First-principles data

At the optB88-vdW//r2SCAN+rVV10 level, the reaction O-H* + HfCp2Cl2 → O-Hf(C5H5)Cl2* + CpH (HfCp2Cl2 = dichlorobis(cyclopentadienyl)hafnium) at a full inhibitor layer of (dimethylamino)trimethylsilane (bound by SiMe3(NMe2) + H* → SiC3H9* + C2H7N; 2.5 per nm²) on a-HfO₂ slab with 6.7 surface OH per nm² (1.19 nm² cell) (remark: not checked against measurements; one patch of a glass that a learned potential made; other bonds change too) shows an adsorbed-product state energy with respect to the isolated reactants of 0.82 eV and an overall reaction energy, separated reactants to separated products of 0.63 eV.